Simulation summary

Task: estimate the HSE06 result for Sn2Ge2SeSTe2 (Pc, no. 7) (periodic 2/2 multilayer).
Answer: mean interatomic distance between selenium and its 6 nearest neighbouring atoms 2.956 angstrom and mean interatomic distance between sulfur and its 6 nearest neighbouring atoms 2.930 angstrom

Q: What does r2SCAN give for Pb$_{2}$CdSnSe$_{2}$S$_{2}$ (Pm) (periodic 1/1 multilayer)?
A: The mean interatomic distance between selenium and its 6 nearest neighbouring atoms is 2.999 angstrom and the mean interatomic distance between sulfur and its 6 nearest neighbouring atoms is 2.921 angstrom.